Calculated properties

Compound  Space group  Theory  Calculated band gap E_g [eV]
monoclinic HfCaGe2O7  C2, no. 5  HSE06  5.89
orthorhombic C6H8NNaO5  Ima2, no. 46  HSE06  2.78
monoclinic TlRb3Cl6  P21/c, no. 14  HSE06  3.57
tetragonal Ga2AuCuS4  I-4, no. 82  r2SCAN  0.81
rhombohedral Sr6CdZrB6O18  R-3, no. 148  r2SCAN  4.76
rhombohedral Al2YbAs2O7  R32, no. 155  HSE06  2.27
tetragonal AmCu2NaF8  I422, no. 97  HSE06  3.25
NaBa4Ga2B8O18Br3  P42nm  HSE06  4.83
Rb4HCl3  Cmmm  HSE06  4.78
trigonal TcAgNaCl6  P-31c, no. 163  HSE06  2.76
tetragonal CeCs2S2Cl2  I4/mmm, no. 139  HSE06  1.37
orthorhombic Pu2Tl2Br7  Cmmm, no. 65  HSE06  0.00
mullite-type Al8O18B4  -  r2SCAN  5.00
trigonal Bi2TlNa2Rb3  P3m1, no. 156  HSE06  0.75
tetragonal CoCaF4  I41/a, no. 88  HSE06  5.88
monoclinic La4PCl5  C2/m, no. 12  HSE06  0.00
SrPtSn  Pnma  HSE06  0.00
La3MnGa5O14  P321  HSE06  4.19
monoclinic Ga2MgGeO6  C2/c, no. 15  HSE06  4.08
triclinic C13H14O3S  P-1, no. 2  HSE06  4.41
monoclinic MgAgKCl6  C2, no. 5  HSE06  1.23
CsPbGaTe3  Cmcm  r²SCAN+rVV10  0.38
orthorhombic RbNi4P3O12  Pnnm, no. 58  HSE06  4.59
Pd2Cm2O7  Fd-3m  r2SCAN  0.41
trigonal NaRbSO4  P31c, no. 159  r2SCAN  5.38
RbK3H4  Pm-3m  HSE06  4.14
YPSe2S2  P-1  HSE06  2.61
tetragonal Cr2Sr2RbF11  I4/mmm, no. 139  HSE06  5.96
monoclinic C4H16CaCl2N8O4  P21/c, no. 14  HSE06  6.87
trigonal CsEuS2O8  P-3, no. 147  HSE06  3.01
triclinic C4H7N8NaO3  P-1, no. 2  HSE06  4.62
monoclinic Ag2Mg3Sc2  C2/m, no. 12  r2SCAN  0.00